Computed values

At the DFT (r2SCAN) level, NaTiSbO5 (#15) shows an E_hull of 25 meV per atom, an E_coh per atom of 5.15 eV atom⁻¹, a theoretical density of 4.32 g cm⁻³ and a heat of formation with spin-orbit effects included of -2.335 eV atom⁻¹.